| crystal | symmetry | experiment | functional | result |
|---|---|---|---|---|
| BiScO4 | P2/c | - | DFT (r2SCAN) | density 6.97 g/cm³; energy above competing phases 23 meV/atom; cohesive energy 5.08 eV/atom |
| Cd4TeS3 | R3m | - | r2SCAN+rVV10 | density 5.14 g/cm³; energy above competing phases 39 meV/atom; cohesive energy 2.81 eV/atom |
| VBO4 | I-4 | - | DFT (r2SCAN) | density 2.48 g/cm³; energy above competing phases 17 meV/atom; cohesive energy 6.19 eV/atom |
| Sc2Si2O7 (scandium pyrosilicate) | P-1 | Sc2Si2O7 (C2/m): density = 3.39 g/cm³ | DFT (r2SCAN) | density 3.70 g/cm³; energy above competing phases 72 meV/atom; cohesive energy 6.76 eV/atom |
| Ca2In | Pnma | - | DFT (r2SCAN) | density 3.37 g/cm³; energy above competing phases -2 meV/atom; cohesive energy 2.66 eV/atom; states at Fermi level 0.64 per eV per atom |
| Y8Sc7CrO24 | P-1 | - | r2SCAN0 | density 5.09 g/cm³; energy above competing phases 18 meV/atom |
| HoMnO4 | I41/amd | - | r2SCAN+rVV10 | density 6.16 g/cm³; energy above competing phases 95 meV/atom |
| ScCu4Zn8 | I4/mmm | - | DFT (r2SCAN) | density 7.61 g/cm³; energy above competing phases -3 meV/atom; cohesive energy 2.61 eV/atom; states at Fermi level 0.40 per eV per atom |
| TiOF (titanium(III) oxyfluoride) | P4/mmm | TiOF (rutile, P42/mnm): density = 4.22 g/cm³ (X-ray density, X-ray cell) | DFT (r2SCAN) | density 4.28 g/cm³; energy above competing phases 0 meV/atom; cohesive energy 6.17 eV/atom; states at Fermi level 0.38 per eV per atom |
| Li3Ni2SbO6 | C2/m | - | r2SCAN+U | density 5.26 g/cm³; energy above competing phases -28 meV/atom |
| Hf2Zr2C3 | C2/m | - | DFT (r2SCAN) | density 9.35 g/cm³; energy above competing phases 21 meV/atom; cohesive energy 7.67 eV/atom; states at Fermi level 0.32 per eV per atom |
| fcc elemental lead | - | density = 11.35 g/cm³ (at STP), cohesive energy = 46.3 kcal/mol | DFT (r2SCAN) | density 11.03 g/cm³; cohesive energy 2.82 eV/atom; states at Fermi level 0.49 per eV per atom |